Computed values

| crystal | system | method | remark | stable charge state q for any E_F in the a-InGa3Zn2O8 gap [e] |
|---|---|---|---|---|
| defect complex V_O + 2 F near the heterointerface of an amorphous HfO2 film on amorphous InGa3Zn2O8 | 2.5 Å into the amorphous InGa3Zn2O8 from interface 1 | HSE06 | one site in one model; shallow levels aren't counted | 0.00 |
| an O vacancy near the interface of amorphous Al2O3 on amorphous InGa3Zn2O8 | 1.9 Å into the amorphous Al2O3 from interface 2, at a site bonded to 2 Al | HSE06 | one site in one model; shallow levels aren't counted; a lower structure may be missing | 2 |